crystal & space group & functional & shear modulus [GPa] & modulus of elasticity in tension [GPa] & Poisson ratio (ν) & calculated density [g/cm³] & incompressibility K [GPa] & universal anisotropy \\
\hline
tetragonal Ga₂MnNi₉ & #123 & r2SCAN & 91.4 & 237 & 0.30 & 9.00 & 195 & 1.2 \\